DFT results

chalcopyrite SnCdAs$_2$, Cd-site Ag (Ag$_{\mathrm{Cd}}$), 1 in every 8 substituted / GGA-PBEsol / doped-site bond distance d$_{avg}$, averaged over the 4 nearest neighbours: 2.549 Å / ΔV$_{atom}$/V$_{atom}$: -0.725 %
Ga$_2$MgGeN$_4$ (I$\bar{4}$2m), N-site S (S$_{\mathrm{N}}$), with 25% sulfur / r²SCAN (remark: doubtful: the cells may differ in a second way, such as a distortion that only some of them made, so their differences needn't come from the stated change) / doped-site bond distance d$_{avg}$, averaged over the 4 nearest neighbours: 2.400 Å
alpha-GaN, Ga-site Ti (Ti$_{\mathrm{Ga}}$), 1 in every 24 substituted / r²SCAN (remark: doubtful: the k-mesh, or the interpolation on it, may be too coarse) / doped-site bond distance d$_{avg}$, averaged over the 4 nearest neighbours: 2.001 Å / ΔV$_{atom}$/V$_{atom}$: 0.683 %
triclinic Mo$_2$Ag$_2$O$_7$, Mo-site W (W$_{\mathrm{Mo}}$) (4-fold site), 1 in every 8 substituted / HSE / doped-site bond distance d$_{avg}$, averaged over the 4 nearest neighbours: 1.835 Å / ΔV$_{atom}$/V$_{atom}$: -0.100 %
GaIn$_6$As$_7$ (R3m), As-site Ge (Ge$_{\mathrm{As}}$) (site 4 of 7), with 14.3% germanium / r²SCAN (remark: doubtful: the k-mesh, or the interpolation on it, may be too coarse) / doped-site bond distance d$_{avg}$, averaged over the 4 nearest neighbours: 2.576 Å
Y$_2$La$_4$O$_9$ (P1), O-site S (S$_{\mathrm{O}}$) (site 8 of 9), 1 in every 18 substituted / HSE / doped-site bond distance d$_{avg}$, averaged over the 4 nearest neighbours: 2.873 Å / ΔV$_{atom}$/V$_{atom}$: 5.992 %
tetragonal WBaO$_4$, W-site Ag (Ag$_{\mathrm{W}}$), 1 in every 8 substituted / r²SCAN / doped-site bond distance d$_{avg}$, averaged over the 4 nearest neighbours: 1.939 Å / ΔV$_{atom}$/V$_{atom}$: 0.008 %
ScTaO4 (P21), N substituting for O (site 4 of 4), 12.5% N / r²SCAN (remark: doubtful: the result may have an error that comes from the set-up or the analysis) / doped-site bond distance d$_{avg}$, averaged over the 4 nearest neighbours: 2.210 Å
HgTlAsS$_3$ (Cmce), Hg-site Ag (Ag$_{\mathrm{Hg}}$), 1 in every 4 substituted / GGA-PBEsol / doped-site bond distance d$_{avg}$, averaged over the 4 nearest neighbours: 2.483 Å / ΔV$_{atom}$/V$_{atom}$: -1.236 %
SnCuScS$_3$ (P2$_1$/m), Cu-site Pb (Pb$_{\mathrm{Cu}}$), 1 in every 6 substituted / r²SCAN (remark: doubtful: a label or description may not fit the structure that was computed) / doped-site bond distance d$_{avg}$, averaged over the 4 nearest neighbours: 2.915 Å
zincblende InSb (F$\bar{4}$3m), Sb-site Bi (Bi$_{\mathrm{Sb}}$), 1 in every 16 substituted / r²SCAN / doped-site bond distance d$_{avg}$, averaged over the 4 nearest neighbours: 2.902 Å
HfGe$_3$Si$_2$N$_8$ (C2/m), N-site As (As$_{\mathrm{N}}$) (next to 1 Ge, 1 Hf and 2 Si), 1 in every 16 substituted / r²SCAN (remark: doubtful: the result may have an error that comes from the set-up or the analysis) / doped-site bond distance d$_{avg}$, averaged over the 4 nearest neighbours: 2.415 Å
reidite (ZrSiO$_4$) (I4$_1$/a), Si-site Pt (Pt$_{\mathrm{Si}}$), 1 in every 8 substituted / r²SCAN (remark: doubtful: the cells may differ in a second way, such as a distortion that only some of them made, so their differences needn't come from the stated change) / doped-site bond distance d$_{avg}$, averaged over the 4 nearest neighbours: 1.955 Å
V$_3$Ag$_2$S$_6$Te (P$\bar{6}$2m), S-site N (N$_{\mathrm{S}}$) (4-fold site), with 5.56% nitrogen / r²SCAN (remark: doubtful: the result may have an error that comes from the set-up or the analysis) / doped-site bond distance d$_{avg}$, averaged over the 4 nearest neighbours: 2.049 Å
VInO$_4$-V, O-site C (C$_{\mathrm{O}}$) (4-fold site), 1 in every 32 substituted / HSE / doped-site bond distance d$_{avg}$, averaged over the 4 nearest neighbours: 1.930 Å
HgZnTe2 (P1), Bi substituting for Zn (site 1 of 3), 1 in 6 / r²SCAN / doped-site bond distance d$_{avg}$, averaged over the 4 nearest neighbours: 3.056 Å / ΔV$_{atom}$/V$_{atom}$: 2.146 %
BiCd$_2$Ag$_3$O$_6$ (C2/m), O-site As (As$_{\mathrm{O}}$) (site 2 of 2), 1 in every 18 substituted / r²SCAN (remark: doubtful: a label or description may not fit the structure that was computed) / doped-site bond distance d$_{avg}$, averaged over the 4 nearest neighbours: 2.214 Å